| Crystal | Symmetry | Method | Remark | Calculated E_g [eV] |
|---|---|---|---|---|
| triclinic Zn4P2Sb3As3 | P1, triclinic | hybrid DFT (HSE06) | doubtful | 0.4 |